DFT results

Formula, Symmetry, System, Method, Result
MgHfO3 (magnesium hafnium oxide), #148, on the lattice of CdHfO3, PBEsol, theoretical smallest direct gap 4.430 eV
SrGa2Bi, P4/mmm, -, PET-MAD-S 1.6 (machine-learned potential), bulk modulus 38 GPa
ε-InSe, -, +2.4% uniaxial strain along [0001], r²SCAN+D3(BJ), "energy relative to the unstrained cell 1.298 meV/atom; uniaxial stress, positive in tension 0.554 GPa"
AsTe2, C2/m, +3% shear strain between [001] and [010], PBEsol+D3(BJ), energy relative to the unstrained cell 1.201 meV/atom; shear stress 0.521 GPa